First-principles data

We ran MS-PBEl on BaSrTiRuO6 (F-43m, #216) (+1.5% uniaxial deformation along [111]) and found that its density of states N(E) averaged over approximately EF ± 0.2 eV is 0.222 states/eV per atom, its spin polarisation near the Fermi level is -99.86 % and its highest spin moment of any atom is 1.388 Bohr magnetons.
We ran DFT (PBEsol) on Mo4Cu3Ni3 (P3m1, #156) (using the Mo4Ru3Ni3 cell parameters) and found that its density of states N(E) averaged over approximately EF ± 0.2 eV is 0.886 states/eV per atom, its spin polarisation near the Fermi level is -1.54 % and its highest spin moment of any atom is 0.103 Bohr magnetons.
We ran GAM on Ta3Nb2Rh (P4/mmm) and found that its density of states N(E) averaged over approximately EF ± 0.2 eV is 0.862 states/eV per atom.
When Mn2IrCo3Ga2 (P-4m2) is calculated with DFT (PBEsol), the density of states N(E) averaged over approximately EF ± 0.2 eV is 0.530 states/eV per atom, the spin polarisation near the Fermi level is 79.84 % and the highest spin moment of any atom is 2.712 Bohr magnetons.
When InB4P3As2 (R3m, #160) is calculated with r2SCAN meta-GGA, the density of states N(E) averaged over approximately EF ± 0.2 eV is 0.157 states/eV per atom.
When PtCuF4 (Immm, #71) is calculated with DFT (PBEsol) (remark: doubtful), the density of states N(E) averaged over approximately EF ± 0.2 eV is 0.520 states/eV per atom.
We ran BEEF-vdW on ordered SrAgP0.5Sb0.5 (P-6m2, #187) and found that its density of states N(E) averaged over approximately EF ± 0.2 eV is 0.040 states/eV per atom.
When NbSiSe (P4/nmm, #129) ((001) biaxial strain, ε = +0.8%) is calculated with r²SCAN+D3(BJ), the density of states N(E) averaged over approximately EF ± 0.2 eV is 0.397 states/eV per atom, the E_strain is 1.758 meV/atom and the average in-plane normal stress (+ tensile, − compressive) is 2.123 GPa.
When YPt7 (Fm-3m) is calculated with r2SCAN meta-GGA (remark: doubtful), the density of states N(E) averaged over approximately EF ± 0.2 eV is 0.954 states/eV per atom.
We ran AM05 on TiPd3 (I4/mmm, #139) and found that its density of states N(E) averaged over approximately EF ± 0.2 eV is 0.544 states/eV per atom and its Fermi velocity averaged over the Fermi surface is 3.449 10⁵ m/s.
When Lu3PtAu2 (P4/mmm, #123) is calculated with r2SCAN meta-GGA, the density of states N(E) averaged over approximately EF ± 0.2 eV is 0.512 states/eV per atom.
When Cs2KVCl6 (Fm-3m, #225) is calculated with DFT (PBEsol) (remark: doubtful: the average over energy may be far from the value at the Fermi level itself, and can even change the other way), the density of states N(E) averaged over approximately EF ± 0.2 eV is 0.770 states/eV per atom.
We ran r2SCAN meta-GGA on Cs2TlGaCl6 (P4/mmm, #123) and found that its density of states N(E) averaged over approximately EF ± 0.2 eV is 0.156 states/eV per atom.
We ran LAK on A15 Fe (Pm-3n) and found that its density of states N(E) averaged over approximately EF ± 0.2 eV is 0.695 states/eV per atom, its spin polarisation near the Fermi level is -70.91 % and its highest spin moment of any atom is 2.853 Bohr magnetons. Measurements on Fe (γ, Fm-3m) find an ordered moment of 0.7 μB (for Fe, neutron diffraction).
When ZrIrPb (P-62m, #189) is calculated with r2SCAN meta-GGA, the density of states N(E) averaged over approximately EF ± 0.2 eV is 0.193 states/eV per atom.
When MoCr4Al (F-43m, #216) (-0.75% uniaxial deformation along [110]) is calculated with MS1, the density of states N(E) averaged over approximately EF ± 0.2 eV is 0.516 states/eV per atom, the E_strain is 0.624 meV/atom and the uniaxial stress (tension positive) is -2.097 GPa.
We ran DFT (PBEsol) on ZrNiPdSi2 (I-4m2, #119) and found that its density of states N(E) averaged over approximately EF ± 0.2 eV is 0.611 states/eV per atom, its VRH shear modulus G is 73.34 GPa, its polycrystalline Young's modulus (Hill) is 193.7 GPa, its C11 is 241.6 GPa, its C12 is 128.7 GPa and its C13 is 150.0 GPa.
We ran HSE06 hybrid DFT on Zr3NbAl2C2 (P3m1, #156) (using the Zr3NbIn2C2 cell parameters) and found that its density of states N(E) averaged over approximately EF ± 0.2 eV is 0.269 states/eV per atom.
We ran SCAN+rVV10 on Ba2Cu2PAs (P-6m2) (+3% biaxial strain in the (10-10) plane, other dimensions held) and found that its density of states N(E) averaged over approximately EF ± 0.2 eV is 0.118 states/eV per atom.
We ran HSE06 hybrid DFT on Sn4CSi3 (Amm2, #38) ((001) biaxial strain, ε = -0.5%) and found that its density of states N(E) averaged over approximately EF ± 0.2 eV is 0.036 states/eV per atom.
When ScNiBi2 (P4/nmm, #129) is calculated with PBEsol+SOC, the density of states N(E) averaged over approximately EF ± 0.2 eV is 0.622 states/eV per atom.
We ran optB88-vdW on MnCo2Ir2ZnGa2 (P4mm) and found that its density of states N(E) averaged over approximately EF ± 0.2 eV is 0.652 states/eV per atom, its spin polarisation near the Fermi level is 49.06 % and its highest spin moment of any atom is 3.065 Bohr magnetons.
We ran DFT (PBEsol) on La2PdZnP2O2 (P-4m2, #115) and found that its density of states N(E) averaged over approximately EF ± 0.2 eV is 0.443 states/eV per atom.
When Mn2CoPb (F-43m, #216) is calculated with SOGGA, the density of states N(E) averaged over approximately EF ± 0.2 eV is 1.320 states/eV per atom, the Fermi velocity averaged over the Fermi surface is 2.115 10⁵ m/s, the spin polarisation near the Fermi level is -51.40 %, the C11 is 93.04 GPa, the C12 is 101.7 GPa and the C44 is 62.63 GPa.
We ran r2SCAN meta-GGA on Co5Al (P4/mmm) and found that its density of states N(E) averaged over approximately EF ± 0.2 eV is 0.908 states/eV per atom, its spin polarisation near the Fermi level is -68.90 % and its highest spin moment of any atom is 2.019 Bohr magnetons.
When CaAg6Ge2 (P4/mmm, #123) ((001) biaxial strain, ε = +1%) is calculated with rev-vdW-DF2, the density of states N(E) averaged over approximately EF ± 0.2 eV is 0.282 states/eV per atom.
When MoCuAl2 (P4/mmm) is calculated with DFT (PBEsol), the density of states N(E) averaged over approximately EF ± 0.2 eV is 0.665 states/eV per atom and the Fermi velocity averaged over the Fermi surface is 3.156 10⁵ m/s.
We ran r2SCAN meta-GGA on PbTe (Pm-3m) (at 3 GPa) and found that its density of states N(E) averaged over approximately EF ± 0.2 eV is 0.566 states/eV per atom and its Fermi velocity averaged over the Fermi surface is 6.328 10⁵ m/s.
When Pb2CuO2Cl2 (I4/mmm, #139) is calculated with DFT (PBEsol), the density of states N(E) averaged over approximately EF ± 0.2 eV is 0.154 states/eV per atom.
When Cr3C2 (P4/mbm) is calculated with TM (remark: doubtful: the cell's symmetry or starting geometry may have kept it from a lower structure), the density of states N(E) averaged over approximately EF ± 0.2 eV is 0.870 states/eV per atom.
We ran HSE06 hybrid DFT on Pt3Cu7 (Cm, #8) and found that its density of states N(E) averaged over approximately EF ± 0.2 eV is 0.290 states/eV per atom.
When CrPd2Au6 (C2/m, #12) is calculated with DFT (PBEsol), the density of states N(E) averaged over approximately EF ± 0.2 eV is 0.496 states/eV per atom, the spin polarisation near the Fermi level is 30.48 % and the highest spin moment of any atom is 3.355 Bohr magnetons.